Computed values

| Compound | Case | Method | Remark | Conversion energy ΔE_conv [eV] |
|---|---|---|---|---|
| clean rutile SnO2(110) surface | reaction Sn* + 2 BBr3(g) → [2 B in Sn's place, with 2 Br adsorbed]* + SnBr4(g) at a top Sn atom (originally bonded to 5 O), surface unit cell of 1.29 nm² | r²SCAN+rVV10 | not checked against measurements; sensitive to the slab's thickness | -5.70 |
| bare m-HfO2(-111) surface | reaction Hf* + TiF4(g) → [1 Ti in Hf's place]* + HfF4(g) at a top Hf atom (originally bonded to 6 O), surface unit cell of 1.31 nm² | r²SCAN+rVV10 | not checked against measurements | 0.87 |